crystal & space group & system & theory & remark & result \\
\hline
Co3Ni4Cu & P4mm & - & PBEsol & - & elastic constant C13 184.4 GPa; elastic constant C33 299.9 GPa; elastic constant C44 147.3 GPa; largest spin moment on one atom 1.724 μB; Poisson's ratio (Hill average) 0.300 \\
Ba$_{5}$Nb$_{4}$O$_{15}$ & P$\bar{3}$m1 & vanadium-on-niobium substitution (6-fold site), 1/4 substitution & HSE06 & doubtful: it includes the strain energy of another functional's geometry & substitution energy 2.23 eV \\
WO$_{3}$ & P$\bar{4}$2$_{1}$m & point defect Au$_\text{W}$, 12.5% Au substitution & HSE06 & - & calculated gap between filled and empty levels 0.000 eV \\
Ba$_{2}$ScO$_{4}$ & I4/mmm & - & PBEsol & - & lowest optical phonon at the zone centre (negative if imaginary) 83.43 cm⁻¹ \\
ScTl$_{2}$SbTe$_{4}$ & P2/m & point defect Pb$_\text{Tl}$ (site 1 of 2), 1/8 substitution & PBEsol & - & substitution energy 0.47 eV \\
Ag$_{3}$Cu(0001) slab & P6$_{3}$/mmc & 9.1 Å slab & EAM (force field) & - & surface energy 0.90 J/m2 \\
TaRh$_{2}$ & P6$_{3}$/mmc & - & r2SCAN+SOC & - & density of states within about 0.4 eV of the Fermi level 0.720 states/eV per atom \\
Pd2SnTe3Se3 & Cm & neutral Se vacancy (next to 2 Pd and 1 Sn), 27-atom cell, from the pure elements & SOGGA & doubtful: it includes the strain energy of another functional's geometry & defect formation energy 1.28 eV \\
Li2PbGeSe4 & I-42m & - & revTPSS & - & mean electron mass 0.34 m_e \\
Ta$_{2}$O$_{5}$ & Cmmm & point defect Na$_\text{Ta}$, 1/8 substitution & SCAN+rVV10 & doubtful & net spin moment of the cell 4 μB \\
TiTaV$_{2}$O$_{6}$ & R3 & point defect W$_\text{V}$ (site 1 of 2), 1/8 substitution & r²SCAN & doubtful: the average over energy may be far from the value at the Fermi level itself, and can even change the other way & density of states within about 0.4 eV of the Fermi level 0.273 states/eV per atom \\
MgCu$_{2}$SiS$_{2}$Se$_{2}$ & C2 & point defect N$_\text{S}$, 1/8 substitution & AM05 & doubtful & net spin moment of the cell 0.003 μB; largest spin moment on one atom 0.000 μB \\
Co$_{5}$Cu$_{2}$ & Immm & - & BEEF-vdW & - & net moment 1.16 μB/atom \\
HfTa$_{2}$Si$_{2}$ & P4/mbm & - & PBEsol & - & elastic constant C33 323.9 GPa; elastic constant C44 140.4 GPa; Poisson's ratio (Hill average) 0.234; longitudinal speed of sound in a polycrystal 5.492 km/s; transverse speed of sound in a polycrystal 3.237 km/s; elastic Debye temperature 423.6 K \\
Hf4NiGe4 & C2/m & V substituting for Hf (14-fold site), 1 in 12 & optB88-vdW & - & density of states within about 0.4 eV of the Fermi level 0.460 states/eV per atom \\
In$_{2}$AlSb$_{3}$(010) slab & Imm2 & 13.5 Å slab & PET-OMat-S (machine-learned potential) & - & surface energy 0.37 J/m2 \\
MgPt6Bi & P4/mmm & neutral Mg vacancy, 32-atom cell & BEEF-vdW & - & density of states within about 0.4 eV of the Fermi level 0.613 states/eV per atom \\
Ca$_{3}$Sn & P6$_{3}$/m & - & r²SCAN & - & volume 31.6 Å³/atom \\
Mg$_{2}$Zn$_{3}$SSe$_{4}$(11$\bar{2}$0) slab & R3m & 6.0 Å slab & HISS & - & calculated smallest direct gap 3.714 eV \\
HfZrAg & P4/nmm & - & HSE06 & - & density of states within about 0.4 eV of the Fermi level 0.744 states/eV per atom \\
VSnS4 & P21/c & (001) surface, 12.4 Å film & PBEsol & - & surface energy 0.36 J/m2 \\
Pd8AgZn2 & Immm & - & HSEsol & - & density of states within about 0.4 eV of the Fermi level 0.582 states/eV per atom \\
MgCuAs & P3m1 & (11-20) surface, 4.1 Å film & r2SCAN+D3(BJ)-ATM & - & ionization energy 4.79 eV \\
MgBeHg$_{6}$S$_{8}$ & F$\bar{4}$3m & - & revTPSS & - & calculated band gap 0.57 eV \\